Calculated properties

tetragonal N$_{2}$NbSr (P4/nmm, No. 129); r2SCAN meta-GGA; density: 5.47 g/cm³; energy above competing phases: 153 meV/atom; cohesive energy: 5.60 eV/atom; states at Fermi level: 0.66 per eV per atom